Computed values

Within DD-RSH-CAM, the point defect Pdᵢ in sphalerite ZnSe (remark: a lower state may be missing; a further charge may be stable; this method missed its lab check) is found to have a highest stable charge of 1 e and a lowest stable charge of 0.00 e.
Within r²SCAN with HSE06 band edges, the point defect C(O) in monoclinic Ga₂O₃ (4i Wyckoff site, 3 Ga neighbours, mean distance 1.87 Å) is found to have a highest stable charge of 6 e.
The point defect Feᵢ in ordered PbZr₀.₅Ti₀.₅O₃ [R3m] was studied in HSE06 hybrid DFT (remark: a lower state may be missing; a further charge may be stable; a charge may not be stable; this method missed its lab check), where its highest stable charge equals 5 e.
Within r²SCAN+rVV10 with HSE06 band edges, the point defect Agᵢ in α-GeSe (remark: a lower state may be missing) is found to have a highest stable charge of 1 e and a lowest stable charge of -1 e.
H on Se's site in MgZn7Se8 [F-43m] (an ordered alloy, on the 16e site with 3 Zn + 1 Mg neighbours at a mean 2.47 Å) was studied in DD-RSH-CAM (remark: this method missed its lab check), where its highest stable charge equals 1 e and its lowest stable charge equals -1 e.
Within r²SCAN+rVV10 with HSE06 band edges, P on Mg's site in Mg3CdTe4 [P-43m] (an ordered alloy) (remark: a charge may not be stable) is found to have a highest stable charge of 2 e and a lowest stable charge of -2 e.
Within DD-RSH-CAM, the point defect La(Dy) in Dy₂O₃ [Ia-3] (lattice site of multiplicity 8 and Wyckoff letter a, bonded to 6 O, bond lengths averaging 2.28 Å) (remark: a further charge may be stable) is found to have a highest stable charge of 0.00 e and a lowest stable charge of -1 e.
The point defect K(Sb) in antimonselite (Sb₂Se₃) (Wyckoff position 4c, coordinated by 6 Se at an average distance of 2.95 Å) was studied in DD-RSH-CAM (remark: a further charge may be stable), where its highest stable charge equals 0.00 e and its lowest stable charge equals -2 e.
Within r²SCAN with HSE06 band edges, the point defect Se(As) in ordered In₀.₂₅Al₀.₇₅As [P-43m] (ordered alloy) (remark: this method missed its lab check) is found to have a highest stable charge of 1 e and a lowest stable charge of 0.00 e.
Within r²SCAN with HSE06 band edges, the point defect Si(Al) in MgAl₂O₄ spinel [Fd-3m] (remark: a further charge may be stable; this method missed its lab check) is found to have a highest stable charge of 1 e and a lowest stable charge of 0.00 e.
Interstitial F in GaAlSb2 [P-4m2] (an ordered alloy) was studied in DD-RSH-CAM (remark: a charge may not be stable; a lower state may be missing; a further charge may be stable; this method missed its lab check), where its highest stable charge equals 1 e and its lowest stable charge equals -1 e.
Within HSE06 hybrid DFT, the point defect Ru(Ba) in tetragonal BaTiO₃ (remark: the perfect host is probably unstable at 0 K; a further charge may be stable) is found to have a highest stable charge of 4 e and a lowest stable charge of -1 e.
The point defect As(O) in alpha-Al₂O₃ was studied in DD-RSH-CAM (remark: a further charge may be stable; the carriers may be the host's own; a charge may not be stable; this method missed its lab check), where its highest stable charge equals 6 e.
The point defect I(Sb) in ordered AlSb₀.₅As₀.₅ [P-4m2] (ordered alloy) was studied in DD-RSH-CAM (remark: a further charge may be stable), where its highest stable charge equals 2 e and its lowest stable charge equals 0.00 e.
The point defect W(Mg) in ordered Mg₀.₂₅Zn₀.₇₅Se [P-43m] (ordered alloy) was studied in HSE06 hybrid DFT, where its highest stable charge equals 2 e and its lowest stable charge equals 0.00 e.
Within DD-RSH-CAM, the point defect Cd(Al) in ordered Ga₀.₂₅Al₀.₇₅P [P-43m] (ordered alloy) (remark: this method missed its lab check) is found to have a highest stable charge of 0.00 e and a lowest stable charge of -1 e.